| Crystal | Space group | System | Functional | Result |
|---|---|---|---|---|
| CrRh₃O₆ | R3 | temperature: 300, mass of: Cr, mass: 69.7 | Boltzmann equation in r2SCAN, with Cr's mass set to 69.7 | mean fractional linewidth ⟨Γ/ω⟩ at T = 300 K from the phonon BTE (r2SCAN, one element assigned a different mass) 0.40 %; relative coherence contribution to the lattice thermal conductivity at 300 K (BTE, r2SCAN, one element's mass changed) 0.00 %; r2SCAN BTE 4ph share of heat-carrying phonon scattering at T = 300 K with mass substitution on one element 2.0 %; κ-weighted median phonon MFP at 300 K with mass substitution on one element (Boltzmann transport, r2SCAN meta-GGA) 197.4 nm |
| ZnCoS₂ | P-4m2 | temperature: 300, mass of: Co, mass: 55.9 | Boltzmann equation in r2SCAN, with Co's mass set to 55.9 | mean fractional linewidth ⟨Γ/ω⟩ at T = 300 K from the phonon BTE (r2SCAN, one element assigned a different mass) 1.50 %; relative coherence contribution to the lattice thermal conductivity at 300 K (BTE, r2SCAN, one element's mass changed) 0.20 %; r2SCAN BTE 4ph share of heat-carrying phonon scattering at T = 300 K with mass substitution on one element 18.7 %; κ-weighted median phonon MFP at 300 K with mass substitution on one element (Boltzmann transport, r2SCAN meta-GGA) 432.6 nm |
| ThOs₄Sb₁₂ | Im-3 | temperature: 300, mass of: Th, mass: 45.0 | Boltzmann equation in r2SCAN, with Th's mass set to 45 | mean fractional linewidth ⟨Γ/ω⟩ at T = 300 K from the phonon BTE (r2SCAN, one element assigned a different mass) 7.87 %; r2SCAN BTE 4ph share of heat-carrying phonon scattering at T = 300 K with mass substitution on one element 17.3 %; κ-weighted median phonon MFP at 300 K with mass substitution on one element (Boltzmann transport, r2SCAN meta-GGA) 1.8 nm |
| Gd3PS3 | Pm-3m | temperature: 300, mass of: S, mass: 79.0 | Boltzmann equation in r2SCAN, with S's mass set to 79 | mean fractional linewidth ⟨Γ/ω⟩ at T = 300 K from the phonon BTE (r2SCAN, one element assigned a different mass) 2.15 %; relative coherence contribution to the lattice thermal conductivity at 300 K (BTE, r2SCAN, one element's mass changed) 2.27 %; r2SCAN BTE 4ph share of heat-carrying phonon scattering at T = 300 K with mass substitution on one element 10.6 %; κ-weighted median phonon MFP at 300 K with mass substitution on one element (Boltzmann transport, r2SCAN meta-GGA) 35.1 nm |